Simulation summary

According to r2SCAN+D3(BJ), trigonal BiTeF (P3m1, No. 156) (+1.6% [11-20] uniaxial strain) has a ΔE vs. the undeformed cell of 1.299 meV/atom and a σ (uniaxial, tension positive) of 1.047 GPa.
According to BEEF-vdW, tetragonal ordered MgS0.2Se0.8 (I4/mmm, No. 139) (+1.5% biaxial strain in (001), no Poisson relaxation) has a ΔE vs. the undeformed cell of 4.058 meV/atom and a ⟨σ∥⟩ (tension positive) of 2.051 GPa.
According to PBEsol+D3(BJ), wurtzite magnesium telluride (+3% biaxial strain in (0001), no Poisson relaxation) has a ΔE vs. the undeformed cell of 15.22 meV/atom and a ⟨σ∥⟩ (tension positive) of 2.401 GPa.
At the PBEsol level, monoclinic ordered Ga0.25Al0.75N (C2/m, No. 12) (-1.5% isotropic strain within the (001) plane) shows a ΔE vs. the undeformed cell of 7.181 meV/atom and a ⟨σ∥⟩ (tension positive) of -8.841 GPa.
At the PBEsol level, BaMg5P4 (P-3m1) (+0.75% uniaxial strain along [1-100]) shows a ΔE vs. the undeformed cell of 0.270 meV/atom and a σ (uniaxial, tension positive) of 0.526 GPa.
According to MACE-MPA-0 (machine-learned potential), enargite Cu3AsS4 (+1% biaxial strain in (100), no Poisson relaxation) has a ΔE vs. the undeformed cell of 1.632 meV/atom and a ⟨σ∥⟩ (tension positive) of 1.379 GPa.
According to r²SCAN, NaCl-type magnesium selenide (-3% isotropic strain within the (001) plane) has a ΔE vs. the undeformed cell of 18.44 meV/atom and a ⟨σ∥⟩ (tension positive) of -5.160 GPa.
According to CHGNet 0.3.0 (machine-learned potential), NaCl-type lanthanum monoxide (+1.5% isotropic strain within the (001) plane) has a ΔE vs. the undeformed cell of 3.450 meV/atom and a ⟨σ∥⟩ (tension positive) of 2.396 GPa.
At the vdW-DF2 level, trigonal ZnAl2SnO6 (P-3m1, No. 164) (+2.4% isotropic strain within the (0001) plane) shows a ΔE vs. the undeformed cell of 12.18 meV/atom and a ⟨σ∥⟩ (tension positive) of 6.354 GPa.
According to PET-OMat-S (machine-learned potential), cubic HfPtNiZn (F-43m, No. 216) (+2% biaxial strain in (111), no Poisson relaxation) has a ΔE vs. the undeformed cell of 13.00 meV/atom and a ⟨σ∥⟩ (tension positive) of 6.471 GPa.
According to PET-OMAD-S (machine-learned potential), tetragonal Ti2RuZn (P4/mmm, No. 123) (+2% [001] uniaxial strain) has a ΔE vs. the undeformed cell of 2.353 meV/atom and a σ (uniaxial, tension positive) of 2.583 GPa.
At the LDA level, KZn2BO3Cl2 (R32) (+1.5% biaxial strain in the (0001) plane) shows a ΔE vs. the undeformed cell of 3.199 meV/atom and a ⟨σ∥⟩ (tension positive) of 1.749 GPa.